{"formula": "Cd2 Pb2 S1 Se3", "sg": "P3m1", "xc": "M05-2X", "computed lowest direct bandgap [eV]": 4.127}
{"formula": "In1 Ir3 Mg2 Ru3 Sn3", "sg": "Imm2", "xc": "DFT (r2SCAN)", "mass density [g/cm^3]": 12.20, "nearest-neighbor distance averaged over all atoms [Å]": 2.718, "unit cell dimension a [Å]": 4.476, "lattice parameter b [Å]": 13.44, "c-axis lattice parameter [Å]": 6.334, "average distance from Mg to its 8 nearest neighbors [Å]": 2.747}